r2SCAN predicts that a neutral Pd vacancy (4-fold site) in La2Pd3TiGe4 (P-4m2) (30-atom cell, from the pure elements) has a formation energy E_f of 2.68 eV.
mBEEF gives a neutral O interstitial defect (O_i) in GaHf4N2Sn (P-6m2) (supercell size: 32 atoms) a N(E) within ~0.4 eV of EF of 0.333 states/eV per atom.
mBEEF gives BiCSbY4 (Cmcm) a N(E) within ~0.4 eV of EF of 0.694 states/eV per atom.
r2SCAN+rVV10 gives Zr2Ti2CrN5 (I4mm) (remark: not the ground state) a N(E) within ~0.4 eV of EF of 0.361 states/eV per atom, a spin polarization near the Fermi level of 0.21 % and a largest on-site spin moment of 2.587 Bohr magnetons.
PBEsol gives Sr2CuO2ClI (I4mm) an average volume per atom of 20.0 A^3/atom.
r2SCAN gives a neutral Sc-on-Y antisite defect (Sc_Y) (site 1 of 3) in Sb8Sc3Y5 (R-3m) (supercell size: 32 atoms) an average outward relaxation of the first-neighbor shell around the defect of -0.078 Å and a largest atomic shift in the host crystal of 0.079 Å.
PBEsol predicts that the (010) surface of FePt3V2 (Cmmm) (d_slab = 5.7 Å) (remark: not the ground state; doubtful) has an E_surf of 2.70 J/m².
rMGGAC gives Br on the I site (Br_I) in I3IrTe6 (R-3c) (site fraction 1/12) a calculated largest energy gap near the Fermi level of 1.498 eV and a calculated ε(lowest unoccupied) − ε(highest occupied) of 1.498 eV.
HSE06 predicts that AlPd2 (I4/mmm) (remark: doubtful: it includes the strain energy of another functional's geometry) has a ΔEf of -0.97 eV atom⁻¹.
r2SCAN predicts that CaSe6Sr5 (P-62m) has an electron effective mass m* of 0.54 m₀.
PBEsol gives the (110) surface of Sc3TiIr4 (P4/mmm) (8.7 Å film) an E_surf of 2.05 J/m².
HSEsol gives CuHfNi2 (I4/mmm) a N(E) within ~0.4 eV of EF of 0.294 states/eV per atom.
PBEsol+DMFT gives the (010) surface of Ni3O6Tl (C2/m) (d_slab = 12.7 Å) a largest long-lived d-shell local moment in the paramagnetic state of 0.886 Bohr magnetons, a largest instantaneous d-shell magnetic moment of 1.398 Bohr magnetons and a ratio of the quasiparticle effective mass to the band mass of 2.658.
SevenNet-0 (machine-learned potential) predicts that O substituting for N (site 4 of 6) in Sc2In3AlN6 (Pmm2) (1 in 12) has a ΔE_sub of -2.15 eV.
HSE06 predicts that Rh on the W site (Rh_W) in D019 Ir3W (P63/mmc) (site fraction 1/6) has a ΔE_sub of 1.99 eV.
PBEsol gives RaSr2F6 (I4/mmm) a stiffness matrix element C33 of 117.1 GPa, a stiffness matrix element C44 of 27.60 GPa, a νH of 0.307, a longitudinal acoustic velocity (polycrystalline average) of 4.396 km/s, an aggregate shear-wave velocity VS of 2.320 km/s and a ΘD (elastic) of 297.0 K.
r2SCAN gives Ni4ZnAl3 (P4/mmm) a N(E) within ~0.4 eV of EF of 0.464 states/eV per atom.
PBEsol predicts that a neutral H interstitial in In2Ga5As6Sb (Cm) (42-atom cell, from the pure elements) (remark: doubtful) has a formation energy E_f of 1.46 eV.
HSE06 predicts that CsKNa2Te2 (P21/m) has an a of 9.926 Å, a unit-cell edge length b of 5.192 Å, a length of lattice vector c of 9.949 Å, a density of 3.437 g/cc, a mean NN distance of 3.330 Å and a β angle of the conventional unit cell of 116.9 deg.
AM05 predicts that distrontium copper trioxide (Sr2CuO3) (Immm) has a N(E) within ~0.4 eV of EF of 0.127 states/eV per atom.
r2SCAN-L predicts that Co substituting for Ni in Mg2PdNi (P4/mmm) (12.5% Co) has a N(E) within ~0.4 eV of EF of 0.431 states/eV per atom.
HSE06 gives H4Li4OS3 (Pm) a calculated band-gap energy of 4.33 eV.
r2SCAN gives the (100) surface of CrRh (Cmmm) (d_slab = 5.7 Å) (remark: doubtful) a closest atom–atom distance of 2.067 Å.
r2SCAN gives Fe on the Al site (Fe_Al) in chalcopyrite silver thioaluminate (I-42d) (dopant: Fe, 25%) a total spin magnetic moment of the cell of 5 Bohr magnetons and a largest on-site spin moment of 3.691 Bohr magnetons.